Computed values

According to DFT-HSE06, the (11-20) surface of B2PSb (space group R3m) (8.6 Å film) has an IP of 5.33 eV. At the DFT-r2SCAN level, Hf_Sc in hexagonal ScPt2Zn3 (space group P6/mmm) (substituted fraction x = 1/6) shows an electronic DOS in a window of about ±0.4 eV centered on the Fermi energy of 0.455 states/eV per atom. At the DFT-HSE06 level, a tetragonal InSn3(1 0 0) slab (space group I4/mmm) (9.3 Å thick) shows a calculated energy gap of 0.00 eV. At the DFT-HSE06 level, the (001) surface of GaNbO4 (space group P2/c) (7.4 Å film) shows a CBM depth below vacuum of 3.52 eV. At the RS-DDH level, triclinic Na4CoO4 (space group P-1) (remark: not the ground state) shows a calculated largest spacing between adjacent energy levels near the Fermi level of 4.234 eV, a calculated energy gap between occupied and unoccupied states of 4.234 eV and a maximum site-projected spin moment of 3.206 μB. According to LDA+SOC, Pt_Ag in tetragonal Y2AgSn (space group P4/mmm) (with 25% platinum) has an electronic DOS in a window of about ±0.4 eV centered on the Fermi energy of 0.738 states/eV per atom. At the PET-MAD-S 1.6 (machine-learned potential) level, Ga_Si (site 2 of 2) in tetragonal MgHgSi2As4 (space group I-4) (substituted fraction x = 1/16) shows a substitution energy E_sub of -0.42 eV. At the DFT-r2SCAN level, a tetragonal In3BiTe4(1 0 0) slab (space group I4/mmm) (6.2 Å thick) shows a calculated energy gap of 0.00 eV. According to rev-vdW-DF2, a sheet of Ag2BrI (space group P63mc) (3 layers) (remark: doubtful) has a CBM depth below vacuum of 5.41 eV. According to DFT-PBEsol, hexagonal Hf6GaBi2 (space group P-62m) has a bulk modulus K of 117 GPa. At the DFT-HSE06 level, V_Al^{0} in cubic RuAl12 (space group Im-3) (Al-rich limit, 26-atom supercell) (remark: doubtful: it includes the strain energy of another functional's geometry) shows a defect formation enthalpy ΔH_f of 1.00 eV. At the DFT-HSE06 level, Au_Si^{0} in tetragonal YAu2Al4Si (space group P4/nmm) (pure-element reservoirs, 32-atom supercell) (remark: doubtful: it includes the strain energy of another functional's geometry) shows a defect formation enthalpy ΔH_f of -0.24 eV. According to DFT-r2SCAN, monoclinic SrPt4As6 (space group C2/c) has a calculated largest spacing between adjacent energy levels near the Fermi level of 0.263 eV and a calculated energy gap between occupied and unoccupied states of 0.263 eV. According to DFT-HSE06, Zn_Si (next to 1 Ir, 1 Si and 7 Y) in monoclinic Y2IrSi2 (space group C2/m) (substituted fraction x = 1/12) (remark: doubtful: the average over energy may be far from the value at the Fermi level itself, and can even change the other way) has an electronic DOS in a window of about ±0.4 eV centered on the Fermi energy of 0.438 states/eV per atom. At the DFT-r2SCAN level, V_Na^{0} (site 2 of 3) in rhombohedral Na3LuCl6 (space group R3) (supercell size: 30 atoms) shows a cell spin magnetic moment of 1 μB and a maximum site-projected spin moment of 0.164 μB. At the DFT-HSE06 level, an orthorhombic CdHg4SSe4(0 1 0) slab (space group Imm2) (8.6 Å thick) shows a calculated energy gap of 1.40 eV.